DFT results

When tetragonal Ca2ZrRh4As3 [P-4m2] is calculated with DFT (r2SCAN), the EFG Vzz (Ca) is -0.62 ×10²¹ V/m², the electric field gradient asymmetry η at the calcium nucleus is 0.36, the modulus of the calcium nuclear quadrupole coupling e²Qq/h is 0.614 MHz, the maximum calcium nuclear quadrupole resonance (NQR) frequency is 0.130 MHz, the EFG Vzz (Zr) is 3.63 ×10²¹ V/m² and the electric field gradient asymmetry η at the zirconium nucleus is 0.00.

We ran DFT (r2SCAN) on orthorhombic Pd5Al2Ge [Pbam] and found that its EFG Vzz (Al) is 1.70 ×10²¹ V/m², its electric field gradient asymmetry η at the aluminum nucleus is 0.05, its modulus of the aluminum nuclear quadrupole coupling e²Qq/h is 6.01 MHz, its maximum aluminum nuclear quadrupole resonance (NQR) frequency is 1.80 MHz, its EFG Vzz (Ge) is 6.47 ×10²¹ V/m² and its electric field gradient asymmetry η at the germanium nucleus is 0.47.